DFT results

| Compound | Case | Theory | Remark | Result |
|---|---|---|---|---|
| a-HfO2 with OH coverage of 6.7 nm⁻² | F atom (bonded to W; accepting an H bond from O; one of 4 alike) of intact adsorbed WF6, coverage 0.84 per nm² | HSE06 ΔSCF on r²SCAN+rVV10 geometries | its lab check passed, but had no case like this; one small patch, and a learned potential made the glass; partly dissociated, with a bond stretched by over 18%; a bond of the surface opens | core-level F 1s binding energy (from the vacuum level of the adsorbate-free surface, calibrated to one measured line) 689.67 eV |
| α-cristobalite SiO2(101) with a surface Si–CH3 density of 4.9 nm⁻² | F atom (in C4F6; bonded to C; F-C 1.31 Å; one of 3 alike) of reacted hexafluorobutadiene (turned into C5H3F6 (with CH3 from the slab, on Si)), coverage 0.61 per nm² | PBEsol ΔSCF on r²SCAN+rVV10 geometries | its lab check passed, but had no case like this; other products may be lower | core-level F 1s binding energy (from the vacuum level of the adsorbate-free surface, calibrated to one measured line) 693.30 eV |
| Ru(0001) surface with a 1/4 ML p(2×2) oxygen adlayer in hcp hollow sites | F atom (bonded to 2 Ru of the surface) of reacted SF6 (split into F3S (with no bond to the surface) and 3 × F (on Ru)), coverage 0.99 per nm² | RPBE ΔSCF on r²SCAN+rVV10 geometries | its lab check passed, but had no case like this; other products may be lower | core-level F 1s binding energy (from the Fermi level, calibrated to one measured line) 682.93 eV |
| amorphous Al2O3 with 7.2 F per nm² | F atom (bonded to Mo, and to Al of the surface) of intact adsorbed MoF6, coverage 0.90 per nm² | HSE06 ΔSCF on r²SCAN+rVV10 geometries | its lab check passed, but had no case like this; one small patch, and a learned potential made the glass; the surface is metastable, as it has a lower form; at best metastable, as a reacted form is lower; less sure, as electrons probably drifted into a level that the hole pulls down | core-level F 1s binding energy (from the vacuum level of the adsorbate-free surface, calibrated to one measured line) 693.91 eV |
| Cl-terminated Si(100)-(2×1) (one Cl per dimer atom) | F atom (in F4Hf; bonded to Hf; one of 3 alike) of reacted HfF4 (turned into ClF4Hf (with Cl from the slab, on Si)), coverage 0.85 per nm² | HSE06 ΔSCF on r²SCAN+rVV10 geometries | its lab check passed, but had no case like this; other products may be lower | core-level F 1s binding energy (from the vacuum level of the adsorbate-free surface, calibrated to one measured line) 690.24 eV |